{"compound": "tetragonal Ga4 Si1 Sr2 Zn3", "space_group": "P-4m2, no. 115", "method": "PET-MAD-S 1.6 (machine-learned potential)", "volume [Å³/atom]": 19.9}
{"compound": "monoclinic ordered La4ScSbSe0.5S1.5", "space_group": "C2/m, no. 12", "method": "PET-OMat-S (machine-learned potential)", "bulk modulus [GPa]": 51}